Calculated properties

MACE-MPA-0 (machine-learned potential) gives neutral P_i in GaIn3P2As2 (Pm) (32-atom supercell, referenced to the pure elements) a defect formation energy of 1.22 eV.
PBE+D3(BJ) predicts that neutral N_i in beta-tin elemental silicon (supercell of 32 atoms) has a density of states within about 0.4 eV of the Fermi level of 0.353 states/eV per atom.
DFT (LDA) gives B substituting for Si in Ge3Si3N8 (P-6) (1 in 6) a substitution energy of 2.90 eV.
DFT-PBE gives Al_Cd (next to 2 S and 2 Te) in Cd2MgSTe2 (Imm2) (biaxial ε∥ = +2% on (100) ≡ {100}_tet, 25% Al) a lattice constant a of 4.304 Å, a lattice constant b of 4.603 Å, a lattice constant c of 19.09 Å, a mean distance from the doped site to its 4 nearest neighbours of 2.508 Å and a change in volume per atom of -2.175 %.
PET-OMat-S (machine-learned potential) predicts that the (110) facet of aluminium nitride (F-43m) (film thickness 4.6 Å) has a surface energy of 2.35 J/m².
revTPSS predicts that neutral V_Al (site 4 of 4) in ordered AlAs0.25Sb0.75 (Cm) (32-atom supercell, referenced to the pure elements) (remark: doubtful: it includes the strain energy of another functional's geometry) has a defect formation energy of 2.38 eV.
DFT-PBEsol gives Ag6LiKSe4 (Cm) a mean distance from K to its 18 nearest neighbours of 3.767 Å and a mean distance from Li to its 18 nearest neighbours of 3.765 Å.
DFT-PBE predicts that the (010) surface of Ga3AsSb2 (Imm2) (6.3 Å film) (remark: doubtful: it includes the strain energy of another functional's geometry) has a surface energy of 0.48 J/m².